DFT results

Formula; Symmetry; Case; Method; Remark; Result
β-Si3N4; -; hafnium-for-silicon substitution adjacent to a hafnium-for-silicon substitution (Hf_{Si}–Hf_{Si}), charge -1, spin 1/2, about C1 symmetry, nucleus: Si with 4 N at 1.67 to 1.77 Å, 3.07 Å from the atom with the most spin; r2SCAN on HSE06 geometries; -; net spin on the atom (in its Voronoi cell) 0.009 electrons
Mo (isolated adatom) on WO3 (monoclinic, bare (001) face); -; no chemical reaction with the support; PBEsol; "the same calculation in r2SCAN+rVV10 missed its lab check; an atom lies within the surface; rests on an intact structure that is metastable against reacting with the surface"; binding energy against the free atom (positive if bound) 5.91 eV
elementary step *Al(CH3CH(CH2)CH3)(CH2CHCH2) → *Al(CH3CH(CH2)CH3) + *CH2CHCH2 on Ni2Al3(10-11) (Al termination); -; -; r2SCAN+rVV10//rev-vdW-DF2; this method puts whole depositions too far uphill; reaction energy (each species adsorbed separately) -0.59 eV
monoclinic ZrO2; P21/c; Cl on O's site next to Sc on Zr's site, charge +1, spin 1/2, on the O site with 3 Zr at a mean 2.09 Å, about C1 symmetry, nucleus: Sc with 6 O at 2.01 to 2.30 Å and 1 Cl at 2.41 Å, part of the defect, 2.3 Å from the atom with the most spin; PBEsol on HSE06 geometries; this charge is never the stable one; net spin on the atom (in its Voronoi cell) -0.005 electrons
diamond (C); -; interstitial argon (Ar_{i}), neutral point defects, number density 1·10²⁰ cm⁻³; HSE06 (partly with r2SCAN force constants) + T-matrix and Boltzmann transport; "the same calculation in r2SCAN missed its lab check; from a small supercell, whose images affect the defect strongly"; "lattice thermal conductivity at 200 K 1300 W/(m K); lattice thermal conductivity at 400 K 526 W/(m K); lattice thermal conductivity at 600 K 431 W/(m K)"
Pt2Si; I4/mmm; fully relaxed (011)[11-1] shear deformation; r2SCAN; past the peak, where the crystal may have given way; true shear stress (at 5.7% shear strain) 3.18 GPa
m-HfO2; -; interstitial tungsten (W_{i}), μ_tot(q = +3) = 1 μB, μ_tot(q = +2) = 0 μB; HISS; "the host also self-traps holes; from an extrapolated curve; such barriers missed their lab check, and real ones can be far lower"; classical capture barrier from the configuration-coordinate curves (hole capture at charge +2) 2.29 eV
the gas-phase dissociation CrCpF⁻ → CrCp⁻ + F; -; -; ωB97M-V//ωB97X-D3(BJ); not checked against measurements; dissociation energy at 0 K 5.69 eV